Calculated properties

1. Si: silicon with 1 Al added and 3 Si removed, in charge state +1, structure bb2fb3: PBEsol total energy change from the initial state 0.17 eV